{"formula": "amorphous Ta2O5 surface with an OH density of 4.7 nm⁻²", "case": "reaction O-Hf(NMe2)3* + H2O → O-Hf(NMe2)2(OH)* + HNMe2 (co-reactant's ligand exchange; following O-H* + Hf(NMe2)4 → O-Hf(NMe2)3* + HNMe2; the grafted Hf is bonded to one O and one OH of the surface), 1.27 nm² cell", "xc": "HSE06-D3(BJ)//r2SCAN+rVV10", "remark": "r2SCAN+rVV10 missed its lab check on barriers; a barrierless path may exist; a lower path may exist; one patch of a glass that a learned potential made; the starting surface has a lower form", "activation barrier (from the adsorbed state) [eV]": 0.02, "transition-state energy (relative to the separated reactants) [eV]": -0.64}
{"formula": "hydrogen-passivated Si0.5Ge0.5(100)-2×1 surface with a single H bonded to every dimer atom", "case": "etch step (*Ge)2(*GeH)SiH + HCl(g) → (*Ge)(*GeH)SiHCl + *GeH (HCl breaking the Si-Ge back bond), at the Si that starts bonded to H at 1.49, Ge at 2.38, Ge at 2.39 and Ge at 2.45 Å, whose 2.38 Å bond breaks, 1.22 nm² cell", "xc": "r2SCAN+rVV10", "remark": "this method missed its lab check on barriers; a lower path may exist; one random arrangement of the alloy", "activation barrier (from the adsorbed state) [eV]": 1.38, "transition-state energy (relative to the separated reactants) [eV]": 1.18, "reverse barrier [eV]": 1.22, "overall barrier (largest rise from any state to a later one) [eV]": 1.38}
{"formula": "otherwise clean Si(001) surface in its 2×1 reconstruction under +1.5% in-plane strain", "case": "reaction SiH2Cl* → SiH2* + Cl* (decomposition of an adsorbed fragment; the group's Cl moves to a surface Si atom that is three or more bonds from its site, and its Si atom bonds to a surface Si atom that is two bonds from its site) at the two atoms of one dimer (Si-SiH2Cl and Si-Cl), 2.44 nm² cell", "xc": "HSE06-D3(BJ)//r2SCAN+rVV10", "remark": "r2SCAN+rVV10 missed its lab check on barriers; a state with two lone dangling bonds may have a lower, spin-polarized form; the reference surface relaxed to a lower form", "activation barrier [eV]": 0.69, "reverse barrier [eV]": 1.18}
{"formula": "low-cristobalite SiO2(101) with 4.9 single silanol groups per square nanometre", "case": "reaction O-H* + Cu(hfac)2 → O-Cu(hfac)* + Hhfac (first ligand exchange), 1.63 nm² cell", "xc": "rev-vdW-DF2//r2SCAN+rVV10", "remark": "r2SCAN+rVV10 missed its lab check on barriers; crowded by its periodic images; the saddle may be that of another motion", "activation barrier (from the adsorbed state) [eV]": 0.91, "transition-state energy (relative to the separated reactants) [eV]": -0.11, "reverse barrier (from an intermediate) [eV]": 0.17}
{"formula": "ScF3(100) (5-fold-coordinated site)", "case": "ligand transfer F* + Zn(CH3)2 → CH3* + ZnF(CH3), which hands CH3 to a top Sc atom (originally bonded to 5 F), 1.62 nm² cell", "xc": "rev-vdW-DF2//r2SCAN+rVV10", "remark": "r2SCAN+rVV10 missed its lab check on barriers; no saddle was found; the product has a lower form", "activation barrier (from the adsorbed state) [eV]": 2.88, "overall barrier (largest rise from any state to a later one, desorption included) [eV]": 2.88}
{"formula": "otherwise H-covered Ge(001)-2×1 with its in-plane lattice constant strained by −1.5%", "case": "reaction Cl* + H* → HCl(g) (recombinative desorption) at neighbouring atoms of two dimers in one row (Ge-Cl and Ge-H), 2.48 nm² cell", "xc": "HSE06-D3(BJ)//r2SCAN+rVV10", "remark": "r2SCAN+rVV10 missed its lab check on barriers; no saddle was found", "activation barrier [eV]": 2.36, "overall barrier (largest rise from any state to a later one, desorption included) [eV]": 2.36}
{"formula": "a-TiO2", "case": "reaction Ti-O + CH3OH → Ti-OCH3 + H-O of one molecule with one Ti-O bond, at one 1.84 Å bond picked for a low transition state, with the attacked Ti bonded to 6 O, and the leaving O to 2 Ti at an angle of 101° to the bond", "xc": "PBE0-D3(BJ) on r2SCAN+rVV10 geometries", "remark": "barely checked against measurements; a learned potential made the glass; other bonds change too; probably about 0.2 eV too low, to judge by coupled cluster on molecules; the search is unsure in glasses with a metal", "activation barrier (from the molecule's lowest state beside the bond) [eV]": 0.27}
{"formula": "β-Si3N4(0001) surface with 6.0 NH2/nm² and 6.0 NH/nm²", "case": "reaction Fe(CO)5 → Fe(CO)4* + CO (neutral ligand's displacement), 1.50 nm² cell", "xc": "HSE06-D3(BJ)//r2SCAN+rVV10", "remark": "not checked against measurements", "activation barrier (from the adsorbed state) [eV]": 1.61, "transition-state energy (relative to the separated reactants) [eV]": 1.12, "reverse barrier (from the adsorbed products) [eV]": 0.73, "overall barrier (largest rise from any state to a later one, desorption included) [eV]": 1.61}
{"formula": "bare wurtzite ZnO(10-10)", "case": "reaction H2 → H* + H* (dissociative adsorption), 1.34 nm² cell", "xc": "HSE06-D3(BJ)//r2SCAN+rVV10", "remark": "r2SCAN+rVV10 missed its lab check on barriers", "activation barrier (from the adsorbed state) [eV]": 0.18, "transition-state energy (relative to the separated reactants) [eV]": -0.03, "overall barrier (largest rise from any state to a later one) [eV]": 0.18}
{"formula": "a-GeSe", "case": "reaction Ge-Ge + H2S → Ge-SH + H-Ge of one molecule with one Ge-Ge bond, mean over 3 typical bonds", "xc": "PBE0-D3(BJ) on r2SCAN+rVV10 geometries", "remark": "barely checked against measurements; a learned potential made the glass; probably about 0.2 eV too low, to judge by coupled cluster on molecules; many such bonds gave no path; at some sites the attacked bond doesn't fully break; at some sites it includes the molecule's move from another atom, where it may react more easily", "activation barrier (from the molecule's lowest state beside the bond) [eV]": 0.79}
{"formula": "hydroxylated bixbyite In2O3(111), with 3.4 bridging OH per nm²", "case": "reaction O-GaEt2* + H2O → O-GaEt(OH)* + C2H6 (co-reactant's ligand exchange; following O-H* + GaEt3 → O-GaEt2* + C2H6; the grafted Ga is bonded to one O and one OH of the surface), 1.78 nm² cell", "xc": "rev-vdW-DF2//r2SCAN+rVV10", "remark": "r2SCAN+rVV10 missed its lab check on barriers; a higher saddle may lie on the way; the barrier may be largely the molecule's release from another site", "activation barrier (from the adsorbed state) [eV]": 1.23, "transition-state energy (relative to the separated reactants) [eV]": 0.27, "reverse barrier (from the adsorbed products) [eV]": 1.28}
{"formula": "otherwise H-covered InN(0001)-2×2 with N adatoms", "case": "reaction CH3* + H* → CH4(g) (recombinative desorption) at an adatom and the nearest rest atom (N-CH3 and In-H), 1.30 nm² cell", "xc": "RPBE//r2SCAN+rVV10", "remark": "r2SCAN+rVV10 missed its lab check on barriers; a lower path may exist", "activation barrier [eV]": 3.83, "reverse barrier (from the adsorbed products) [eV]": 2.78}